{"formula": "α-quartz SiO2(0001) with 9.7 geminal silanols per nm², then modified (added HCl: 4.2 per nm²)", "case": "recoil ejection of H3O from the surface, kick along the outward normal to the group H3O as a whole, which has no covalent bonds to the surface and whose O is outermost, 1.44 nm² cell at 0 K", "xc": "r²SCAN molecular dynamics", "remark": "not checked against measurements; it's an ion on the surface but leaves neutral, so this includes moving an electron; the threshold for a recoil of one of its atoms alone could be quite different", "threshold recoil energy [eV]": 6.79, "recoil threshold energy normalised by the frozen-atom removal energy": 1.05}
{"formula": "Si(100)-(2×1), with one OH and one H on each dimer, and every OH on the same side of the row", "case": "recoil ejection of H from the surface, kick along the outward normal to the H atom, which has 1 H-O bond to the surface and is outermost, 1.18 nm² cell at 0 K", "xc": "r²SCAN molecular dynamics", "remark": "this method missed its lab check on differences between elements' cohesive energies", "threshold recoil energy [eV]": 5.34, "recoil threshold energy normalised by the frozen-atom removal energy": 1.16}
{"formula": "(2×1)-reconstructed Si0.5Ge0.5(100) surface with one H bonded to each dimer atom and 3.3 HCl per nm² added afterward", "case": "recoil ejection of SiCl3 from the surface, kick along the outward normal to the group SiCl3 as a whole, which has 1 Si-Ge bond to the surface and whose Si lies 1.19 Å below the highest atom, 1.22 nm² cell at 0 K", "xc": "r²SCAN molecular dynamics", "remark": "not checked against measurements; the threshold for a recoil of one of its atoms alone could be quite different", "threshold recoil energy [eV]": 3.97, "recoil threshold energy normalised by the frozen-atom removal energy": 1.45}
{"formula": "hydroxylated monoclinic HfO2(-111), with 2.3 terminal OH and 2.3 bridging OH per nm², then modified (OH replaced by Cl: 0.8 per nm²)", "case": "recoil ejection of Cl from the surface, kick along the outward normal to the Cl atom, which has 3 Cl-Hf bonds to the surface and is outermost, 1.31 nm² cell at 0 K", "xc": "r²SCAN molecular dynamics", "remark": "not checked against measurements; the fragment may still share charge with the slab where its flight was stopped", "threshold recoil energy [eV]": 6.10, "recoil threshold energy normalised by the frozen-atom removal energy": 1.11}
{"formula": "bare W(100)", "case": "recoil ejection of W from the surface, kick along the outward normal to the W atom, which has 9 W-W bonds to the surface and is outermost, 0.80 nm² cell at 0 K", "xc": "r²SCAN molecular dynamics", "remark": "this method missed its lab check on differences between elements' cohesive energies; r2SCAN probably overstates the slab's magnetism; the free atom's calculated spin isn't the real one's", "threshold recoil energy [eV]": 8.55, "recoil threshold energy normalised by the frozen-atom removal energy": 1.09}
{"formula": "copper (111) (clean starting surface, added chlorine coverage 6.1 nm⁻²)", "case": "recoil ejection of Cl from the surface, kick along the outward normal to the Cl atom, which has 3 Cl-Cu bonds to the surface and is outermost, 0.66 nm² cell at 0 K", "xc": "r²SCAN molecular dynamics", "remark": "this method missed its lab check on differences between elements' cohesive energies", "threshold recoil energy [eV]": 3.65, "recoil threshold energy normalised by the frozen-atom removal energy": 1.05}